First-principles data

When tetragonal Fe2As is calculated with PBE, the a-axis length is 3.687 Å, the c-axis lattice parameter is 5.790 Å, the mass per unit volume is 7.874 g cm⁻³, the average distance from each atom to its closest neighbor is 2.413 Å and the shortest nearest-neighbor distance is 2.403 Å. Measurements on it find a = 3.634, c = 5.985 Å (Cu2Sb type).
We ran LDA on ordered In0.2Ga0.8As(100) surface [I-4, #82] (13.7 Å film) (remark: doubtful: it includes the strain energy of another functional's geometry) and found that its surface energy per unit area is 1.08 J/m^2.
We ran SevenNet-l3i5 (machine-learned potential) on the neutral point defect V(Sb) in BaCd2Sb2 [P-3m1, #164] (30-atom cell, from the pure elements) and found that its ΔEf is 1.05 eV.
We ran PBE0@PBE on a (0001)-cut slab of SiO2 (about 9 Å thick, with Se for the outermost O) and found that its electron affinity is 3.27 eV.
When O substituting for N (next to 2 Ti and 4 Zr) in ZrTiN2 [P2/m] (1 in 16) is calculated with PBEsol, the near-Fermi-level density of states (DOS, window half-width ≈ 0.4 eV) is 0.369 states/eV per atom.
When the (110) surface of cubic BAs [F-43m] (20.4 Å film) is calculated with r2SCAN, the valence band maximum below the vacuum level is 5.25 eV.
When ordered Sn0.5Ge0.5O2(010) surface [Cmmm, #65] (13.1 Å film) is calculated with PBE, the valence band maximum below the vacuum level is 7.64 eV.
When the (001) surface of rock-salt ZrC [Fm-3m] (11.7 Å film) is calculated with LDA, the vacuum work function is 4.54 eV. As measured, ZrC (Fm-3m) has a work function of 3.8 eV.